Formula & Space group & System & Functional & Remark & Result \\
\hline
orthorhombic MgBeO2 & Cmc21 & - & r2SCAN & - & magnetic moment per atom 0.00 μB/atom \\
monoclinic BaZnSb2O5 & P21/c & - & r2SCAN & - & atomic volume 20.4 Å³/atom \\
tetragonal MgTa2Mn & I4/mmm & - & r2SCAN & - & magnetic moment per atom 0.00 μB/atom \\
rhombohedral Tb2OI2 & R-3m & - & rev-vdW-DF2 & 4f moments left out & net sheet magnetisation of a free-standing layer 0 μB per nm² \\
monoclinic GaSi2Sb & Pm & - & r²SCAN+rVV10 & - & atomic volume 24.2 Å³/atom \\
tetragonal Cs5InTe4 & P-42m & - & r²SCAN+rVV10 & - & ρ_calc 3.56 g/cc; energy above the lowest-energy combination of other phases 198 meV atom⁻¹; E_coh 2.62 eV/atom \\
Mn22PdB6 & Fm-3m & (100) surface & r2SCAN & - & surface energy γ 2.33 J/m² \\
tetragonal Nb2V5MnSiB4 & I4cm & - & r2SCAN & - & magnetic moment per atom 0.00 μB/atom \\
Hf4CrNi3As4 & Pm & - & r2SCAN & - & atomic volume 15.3 Å³/atom \\
Y3CuAs2O2 & C2/m & - & r²SCAN+rVV10 & - & atomic volume 18.4 Å³/atom \\
monoclinic Nd2TiVO6 & P21/c & - & r2SCAN & 4f levels left out & calculated bandgap 0.56 eV \\
tetragonal AgZn2F6 & P42/mnm & - & HSE06 & - & calculated direct band gap 2.55 eV \\
cubic KGaSn7 & P-43m & - & r²SCAN+rVV10 & - & atomic volume 32.6 Å³/atom \\
triclinic Au2SnO4 & P1 & - & r²SCAN+rVV10 & - & formation energy -0.83 eV/atom \\
AuScTe3 & Cmcm & - & r²SCAN+rVV10 & - & magnetic moment per atom 0.00 μB/atom \\
MgFeTe2 & P-3m1 & - & r2SCAN & - & magnetic moment per atom 0.00 μB/atom \\